Calculated properties

crystal & case & functional & remark & core-electron binding energy shift ΔCEBE of Ga 2p from the Ga mean in the defect-free film [eV] \\
\hline
am-Ga$_2$O$_3$ & Ga atom (neighbours O at 1.85, 1.85 and 1.95 Å; H at 1.59 Å; nearest metal Ga at 3.09 Å; 1.59 Å from the defect) at an O vacancy holding two H (charge 0; as two H on metals; the missing O was bonded to 3 Ga; nearest metals Ga at 1.9 Å, Ga at 2.2 Å, Ga at 2.6 Å, Ga at 2.7 Å and Ga at 2.9 Å) & r2SCAN ΔSCF & not checked against measurements; a learned potential made the glass & -0.26 \\